According to RPBE + transition-state theory with a kT/h prefactor, a regular Si-Si bond near the interface of nitrided SiO2 on Si(001) (1.2 Å into the Si from interface 1, total charge 0, reaction: Si-Si + NH3 → Si-NH2 + H-Si) (remark: one path at one site in one model; not checked against measurements) has a log10 kf (kf in s⁻¹, ZPE-corrected) at 125 °C of -9.8, a log10 kf (kf in s⁻¹, ZPE-corrected) at 400 °C of -0.3, a common logarithm of the zero-point-corrected back-reaction rate in s⁻¹ at 125 °C of -2.2 and a common logarithm of the zero-point-corrected back-reaction rate in s⁻¹ at 400 °C of 4.2.
According to r2SCAN+rVV10 + transition-state theory with a kT/h prefactor, an O vacancy near the interface of amorphous SiO2 on amorphous InGaZnO4 (model 2) (1.8 Å into the amorphous SiO2 from interface 1, total charge 0, reaction: Si-Si + H2 → Si-H + H-Si) (remark: one path at one site in one model; not checked against measurements) has a log10 kf (kf in s⁻¹, ZPE-corrected) at 125 °C of -6.7, a log10 kf (kf in s⁻¹, ZPE-corrected) at 400 °C of 1.5, a common logarithm of the zero-point-corrected back-reaction rate in s⁻¹ at 125 °C of -28.5 and a common logarithm of the zero-point-corrected back-reaction rate in s⁻¹ at 400 °C of -11.3.
At the r2SCAN + transition-state theory with a kT/h prefactor level, an O dangling bond (backed by one Si) near the interface of SiO2 on the polar faces of 4H-SiC (3.3 Å into the amorphous SiO2 from interface 1, the Si face, (0001), of 4H-SiC against SiO2, total charge 0, reaction: O-H → bare O + H in a nearby bond) (remark: one path at one site in one model; the bonds that change differ from those named; not checked against measurements) shows a log10 kf (kf in s⁻¹, ZPE-corrected) at 125 °C of -18.0, a log10 kf (kf in s⁻¹, ZPE-corrected) at 400 °C of -5.1, a common logarithm of the zero-point-corrected back-reaction rate in s⁻¹ at 125 °C of 2.9 and a common logarithm of the zero-point-corrected back-reaction rate in s⁻¹ at 400 °C of 7.2.
According to HISS + transition-state theory with a kT/h prefactor, normal Al-O bond near the interface of a-Al2O3 on a-InGaZnO4 (0.3 Å into the amorphous InGaZnO4 from interface 1, total charge 0, reaction: among the atoms of Al-O + H2, a step that breaks In-O, Zn-O, Zn-O and H-H and forms Zn-O, Zn-H, Zn-O and O-H) (remark: one path at one site in one model; a more direct path may be much lower; not checked against measurements) has a log10 kf (kf in s⁻¹, ZPE-corrected) at 125 °C of -12.1, a log10 kf (kf in s⁻¹, ZPE-corrected) at 400 °C of -1.7, a common logarithm of the zero-point-corrected back-reaction rate in s⁻¹ at 125 °C of 0.3 and a common logarithm of the zero-point-corrected back-reaction rate in s⁻¹ at 400 °C of 5.7.
According to HISS + transition-state theory with a kT/h prefactor, a Ge dangling bond back-bonded to three Si atoms near the SiO2/relaxed Si0.75Ge0.25(001) interface (0.5 Å into the Si0.75Ge0.25 from interface 2, total charge +1, reaction: Ge-H + H in a bond of the channel → bare Ge + H2) (remark: one path at one site in one model; the reactants have a lower arrangement; the same calculation in HSE06 missed its lab check) has a log10 kf (kf in s⁻¹, ZPE-corrected) at 125 °C of 0.7 and a log10 kf (kf in s⁻¹, ZPE-corrected) at 400 °C of 5.9.
According to HISS + transition-state theory with a kT/h prefactor, a germanium dangling bond back-bonded to three germanium atoms near the interface of GeO2 with Ge(001) (1.5 Å into the Ge from interface 2, total charge +1, reaction: Ge-H + H in a bond of the channel → bare Ge + H2) (remark: one path at one site in one model; the reactants have a lower arrangement; not checked against measurements) has a log10 kf (kf in s⁻¹, ZPE-corrected) at 125 °C of 2.2 and a log10 kf (kf in s⁻¹, ZPE-corrected) at 400 °C of 6.8.
According to RPBE + transition-state theory with a kT/h prefactor, N_2O≡Si dangling bond near the Si(001)/Si4O5N2 interface (1.9 Å into the amorphous Si4O5N2 from interface 1, total charge 0, reaction: Si-H + H′2 → Si-H′ + HH′) (remark: one path at one site in one model; not checked against measurements) has a log10 kf (kf in s⁻¹, ZPE-corrected) at 125 °C of -22.2, a log10 kf (kf in s⁻¹, ZPE-corrected) at 400 °C of -7.6, a common logarithm of the zero-point-corrected back-reaction rate in s⁻¹ at 125 °C of -23.4 and a common logarithm of the zero-point-corrected back-reaction rate in s⁻¹ at 400 °C of -8.3.